Compound; Space group; Case; Functional; Remark; Result
PtPdCo₂Si₂Ge₂; Pm; -; DFT-LDA; -; density of states within about 0.4 eV of the Fermi level 0.338 states/eV per atom
In3GaAs2Sb2; Pm; Sn substituting for Sb (4-fold site), 12.5% Sn; r2SCAN meta-GGA; -; density of states within about 0.4 eV of the Fermi level 0.356 states/eV per atom
AuSn₂In₂; C222; As incorporated on the In sublattice (site 2 of 2), 25% As doping; vdW-DF-cx; -; density of states within about 0.4 eV of the Fermi level 0.425 states/eV per atom
InB₂PAs₂; P3m1; Zn incorporated on the B sublattice (next to 4 As), substituted fraction x = 1/8; DFT-LDA; -; density of states within about 0.4 eV of the Fermi level 0.130 states/eV per atom
Cu2Sb; P4/nmm; Ge substituting for Sb, 1 in 8; DFT (PBEsol); -; density of states within about 0.4 eV of the Fermi level 0.295 states/eV per atom
Mg4SnSi; P4/mmm; -; revTPSS; -; density of states within about 0.4 eV of the Fermi level 0.107 states/eV per atom
Fe₂Co₂PtNi₇; Pmm2; Cu incorporated on the Ni sublattice (site 4 of 7), 14.3% Cu doping; r2SCAN meta-GGA; -; "density of states within about 0.4 eV of the Fermi level 0.717 states/eV per atom; spin polarisation near the Fermi level -58.27 %; net spin moment of the cell 14.55 μB; largest spin moment on one atom 3.114 μB"
Ti₃NiSi₄; Pm; -; WC; -; density of states within about 0.4 eV of the Fermi level 0.572 states/eV per atom
AlIn; P4/mmm; -; DFT (PBE); -; "density of states within about 0.4 eV of the Fermi level 0.443 states/eV per atom; Drude plasma energy (mean over directions) 11.59 eV; Drude plasma energy (in the basal plane) 11.14 eV; Drude plasma energy (along c) 12.45 eV; resistivity times mean free path, ρλ (mean over directions) 5.983 10⁻¹⁶ Ω m²; resistivity times mean free path, ρλ (in the basal plane) 6.444 10⁻¹⁶ Ω m²"
ZrTa₄C₅; C2/m; Ti incorporated on the Ta sublattice (site 2 of 2), substituted fraction x = 1/12; DFT (PBEsol); -; density of states within about 0.4 eV of the Fermi level 0.289 states/eV per atom
Ta₃Hf₄TiSi₈; Pmm2; -; DFT (PBEsol); -; density of states within about 0.4 eV of the Fermi level 0.526 states/eV per atom
Ag3Cu3Sn2; Pmm2; neutral Ag vacancy (site 2 of 2), under -0.75% of biaxial strain in the (100) plane (on the ordered crystal's own axes), 32-atom cell; DFT-LDA; -; density of states within about 0.4 eV of the Fermi level 0.266 states/eV per atom
Ge₅Si₂C₅; Pm; neutral C-on-Si antisite defect (3-fold site), 24-atom host supercell; DFT-LDA; -; density of states within about 0.4 eV of the Fermi level 0.135 states/eV per atom
TaIrSi; Pnma; Fe incorporated on the Ir sublattice, substituted fraction x = 1/8; MS2; -; density of states within about 0.4 eV of the Fermi level 0.349 states/eV per atom
HfZrTaNb₂N₅; Imm2; -; SCAN; -; density of states within about 0.4 eV of the Fermi level 0.360 states/eV per atom
ZrNbCN; P4/mmm; ε_biaxial = +3.6%, strain plane (001) in the ordered-cell basis; DFT (PBEsol); -; density of states within about 0.4 eV of the Fermi level 0.377 states/eV per atom
AlGa3As4; Pm-3m; neutral As-on-Al antisite, 32-atom cell; vdW-DF-C09; -; density of states within about 0.4 eV of the Fermi level 0.482 states/eV per atom
TiS; P-6m2; neutral S vacancy, 36-atom cell; DFT (PBEsol); doubtful: the average over energy may be far from the value at the Fermi level itself, and can even change the other way; density of states within about 0.4 eV of the Fermi level 0.419 states/eV per atom
Ti₆BSi₂; P6̄2m; -; LAK; -; density of states within about 0.4 eV of the Fermi level 0.588 states/eV per atom
LaBiPb₂; P4/mmm; -; DFT-LDA; doubtful; density of states within about 0.4 eV of the Fermi level 0.647 states/eV per atom
Mo₂CuNiAl₈; P4/mmm; Sn incorporated on the Al sublattice, substituted fraction x = 1/16; DFT (PBEsol); -; density of states within about 0.4 eV of the Fermi level 0.201 states/eV per atom
Ru₂Pt; R32; -; PBE+SOC; -; density of states within about 0.4 eV of the Fermi level 1.125 states/eV per atom
antifluorite Ir₂P; -; -; DFT (PBE); -; density of states within about 0.4 eV of the Fermi level 0.348 states/eV per atom
BaSrTi₂Te₆; P6̄m2; -; LAK; -; density of states within about 0.4 eV of the Fermi level 0.380 states/eV per atom
HfZrTiN₃; P3m1; neutral Ti-on-Zr antisite defect, 24-atom host supercell; DFT (PBE); -; density of states within about 0.4 eV of the Fermi level 0.359 states/eV per atom
MnB₂; P6/mmm; neutral O interstitial, 24-atom host supercell; SCAN; -; "density of states within about 0.4 eV of the Fermi level 0.250 states/eV per atom; spin polarisation near the Fermi level -1.37 %; net spin moment of the cell 0.299 μB; largest spin moment on one atom 3.042 μB"
rhombohedral MoB₂; -; neutral missing B atom (site 1 of 2), 24-atom host supercell; DFT (PBEsol); -; density of states within about 0.4 eV of the Fermi level 0.354 states/eV per atom
LiGa; Fd3̄m; -; MS2; -; density of states within about 0.4 eV of the Fermi level 0.197 states/eV per atom
GaVC2; P3m1; -; r2SCAN meta-GGA; doubtful: it relaxed to a cell whose proportions differ from the given one's by over 8%; density of states within about 0.4 eV of the Fermi level 0.280 states/eV per atom
Y2Pt2SnGe; P-4m2; -; DFT-LDA; -; density of states within about 0.4 eV of the Fermi level 0.949 states/eV per atom
Se; Pbam; -; rev-vdW-DF2; -; density of states within about 0.4 eV of the Fermi level 0.506 states/eV per atom
HfNiSi2; Pmn21; Al substituting for Ni, 12.5% Al; DFT (PBE); -; density of states within about 0.4 eV of the Fermi level 0.366 states/eV per atom